Computed values

r²SCAN+rVV10 gives amorphous Ta59Bi41 oxide (remark: a learned potential made the glass; this method failed its lab check; its conductivities tend to be low) a thermal conductivity (Allen-Feldman, 300 K) of 0.594 W/(m·K) and a thermal diffusivity κ/(ρc) at room temperature of 0.274 mm²/s.
r²SCAN+rVV10 gives amorphous 55In2O3·24.8WO3·20.2ZnO (remark: a learned potential made the glass; this method failed its lab check; its conductivities tend to be low) a thermal conductivity (Allen-Feldman, 300 K) of 0.716 W/(m·K) and a thermal diffusivity κ/(ρc) at room temperature of 0.294 mm²/s.
r²SCAN+rVV10 gives amorphous 41.4HfO2·18.3Al2O3·30.8SiO2·9.5ZrO2 (remark: a learned potential made the glass; this method failed its lab check; its conductivities tend to be low) a thermal conductivity (Allen-Feldman, 300 K) of 0.765 W/(m·K) and a thermal diffusivity κ/(ρc) at room temperature of 0.338 mm²/s.
r²SCAN+rVV10 predicts that amorphous 20.4Ga2O3·20.4In2O3·40.8SnO2·18.3ZnO (remark: a learned potential made the glass; this method failed its lab check; its conductivities tend to be low) has a thermal conductivity (Allen-Feldman, 300 K) of 0.816 W/(m·K) and a thermal diffusivity κ/(ρc) at room temperature of 0.319 mm²/s.
r²SCAN+rVV10 predicts that amorphous 66.7ZrO2·23.5La2O3·9.9BaO (remark: a learned potential made the glass; this method failed its lab check; its conductivities tend to be low) has a thermal conductivity (Allen-Feldman, 300 K) of 0.778 W/(m·K) and a thermal diffusivity κ/(ρc) at room temperature of 0.349 mm²/s.
r²SCAN+rVV10 gives amorphous Si0.79Al0.21O0.74N0.77 (remark: a learned potential made the glass; this method failed its lab check; its conductivities tend to be low) a thermal conductivity (Allen-Feldman, 300 K) of 1.21 W/(m·K) and a thermal diffusivity κ/(ρc) at room temperature of 0.596 mm²/s.
r²SCAN+rVV10 predicts that amorphous (ZnO)0.434(SnO2)0.423(In2O3)0.143 (remark: a learned potential made the glass; this method failed its lab check; its conductivities tend to be low) has a thermal conductivity (Allen-Feldman, 300 K) of 0.792 W/(m·K) and a thermal diffusivity κ/(ρc) at room temperature of 0.307 mm²/s.
r²SCAN+rVV10 predicts that amorphous 70SiO2·20GeO2·10SrO (remark: a learned potential made the glass; this method failed its lab check; its conductivities tend to be low) has a thermal conductivity (Allen-Feldman, 300 K) of 0.743 W/(m·K) and a thermal diffusivity κ/(ρc) at room temperature of 0.419 mm²/s.
r²SCAN+rVV10 gives amorphous Ge34Si23Se43 (remark: a learned potential made the glass; this method failed its lab check; its conductivities tend to be low) a thermal conductivity (Allen-Feldman, 300 K) of 0.209 W/(m·K) and a thermal diffusivity κ/(ρc) at room temperature of 0.145 mm²/s.
r²SCAN+rVV10 gives amorphous 66In2O3·34Al2O3 (remark: a learned potential made the glass; this method failed its lab check; its conductivities tend to be low) a thermal conductivity (Allen-Feldman, 300 K) of 0.775 W/(m·K) and a thermal diffusivity κ/(ρc) at room temperature of 0.317 mm²/s.
r²SCAN+rVV10 gives amorphous Hf0.56La0.27Si0.17O1.052N0.542 (remark: a learned potential made the glass; this method failed its lab check; its conductivities tend to be low) a thermal conductivity (Allen-Feldman, 300 K) of 0.705 W/(m·K) and a thermal diffusivity κ/(ρc) at room temperature of 0.313 mm²/s.
r²SCAN+rVV10 gives amorphous Ge30As39Se31 (remark: a learned potential made the glass; this method failed its lab check; its conductivities tend to be low) a thermal conductivity (Allen-Feldman, 300 K) of 0.185 W/(m·K) and a thermal diffusivity κ/(ρc) at room temperature of 0.126 mm²/s.
r²SCAN+rVV10 predicts that amorphous 61.3Ta2O5·24.2BaO·14.5GeO2 (remark: a learned potential made the glass; this method failed its lab check; its conductivities tend to be low) has a thermal conductivity (Allen-Feldman, 300 K) of 0.600 W/(m·K) and a thermal diffusivity κ/(ρc) at room temperature of 0.284 mm²/s.
r²SCAN+rVV10 predicts that amorphous 56SnO2·38ZnO·6ZrO2 (remark: a learned potential made the glass; this method failed its lab check; its conductivities tend to be low) has a thermal conductivity (Allen-Feldman, 300 K) of 0.842 W/(m·K) and a thermal diffusivity κ/(ρc) at room temperature of 0.327 mm²/s.
r²SCAN+rVV10 gives amorphous 61Al2O3·39Nb2O5 (remark: a learned potential made the glass; this method failed its lab check; its conductivities tend to be low) a thermal conductivity (Allen-Feldman, 300 K) of 1.04 W/(m·K) and a thermal diffusivity κ/(ρc) at room temperature of 0.446 mm²/s.
r²SCAN+rVV10 gives amorphous Si52B7C23H18 (at.%, mass density 1.902 g cm⁻³) (remark: a learned potential made the glass; this method failed its lab check; its conductivities tend to be low) a thermal conductivity (Allen-Feldman, 300 K) of 0.534 W/(m·K) and a thermal diffusivity κ/(ρc) at room temperature of 0.333 mm²/s.
r²SCAN+rVV10 gives amorphous Ga23As37S40 (remark: a learned potential made the glass; this method failed its lab check; its conductivities tend to be low) a thermal conductivity (Allen-Feldman, 300 K) of 0.217 W/(m·K) and a thermal diffusivity κ/(ρc) at room temperature of 0.140 mm²/s.
r²SCAN+rVV10 predicts that amorphous 87.2SiO2·6.4Na2O·6.4CaO (remark: a learned potential made the glass; this method failed its lab check; its conductivities tend to be low) has a thermal conductivity (Allen-Feldman, 300 K) of 0.864 W/(m·K) and a thermal diffusivity κ/(ρc) at room temperature of 0.486 mm²/s.
r²SCAN+rVV10 predicts that amorphous Hf77La18Ba5 oxide (remark: a learned potential made the glass; this method failed its lab check; its conductivities tend to be low) has a thermal conductivity (Allen-Feldman, 300 K) of 0.744 W/(m·K) and a thermal diffusivity κ/(ρc) at room temperature of 0.315 mm²/s.
r²SCAN+rVV10 gives amorphous B45C37H18 (at.%, mass density 2.397 g cm⁻³) (remark: a learned potential made the glass; the glass is under strong stress; this method failed its lab check; its conductivities tend to be low) a thermal conductivity (Allen-Feldman, 300 K) of 1.62 W/(m·K) and a thermal diffusivity κ/(ρc) at room temperature of 0.667 mm²/s.
r²SCAN+rVV10 gives amorphous 71Al2O3·29Na2O (remark: a learned potential made the glass; this method failed its lab check; its conductivities tend to be low) a thermal conductivity (Allen-Feldman, 300 K) of 1.14 W/(m·K) and a thermal diffusivity κ/(ρc) at room temperature of 0.495 mm²/s.
r²SCAN+rVV10 gives amorphous 46.9SnO2·38.9ZnO·14.3Ga2O3 (remark: a learned potential made the glass; this method failed its lab check; its conductivities tend to be low) a thermal conductivity (Allen-Feldman, 300 K) of 0.830 W/(m·K) and a thermal diffusivity κ/(ρc) at room temperature of 0.319 mm²/s.
r²SCAN+rVV10 gives amorphous Si65C17N18 (mass density 2.502 g cm⁻³) (remark: a learned potential made the glass; this method failed its lab check; its conductivities tend to be low) a thermal conductivity (Allen-Feldman, 300 K) of 0.870 W/(m·K) and a thermal diffusivity κ/(ρc) at room temperature of 0.471 mm²/s.
r²SCAN+rVV10 predicts that amorphous Sn68Ga14Al9In9 oxide (remark: a learned potential made the glass; this method failed its lab check; its conductivities tend to be low) has a thermal conductivity (Allen-Feldman, 300 K) of 0.818 W/(m·K) and a thermal diffusivity κ/(ρc) at room temperature of 0.332 mm²/s.